tetragonal Mg2SnTe4 (magnesium tin telluride) (I-42m, No. 121) by WC → hole mass (harmonic mean over directions) 0.257 m_e, Poisson's ratio (Hill average) 0.325, longitudinal speed of sound in a polycrystal 2.844 km/s, transverse speed of sound in a polycrystal 1.449 km/s, elastic Debye temperature 148.7 K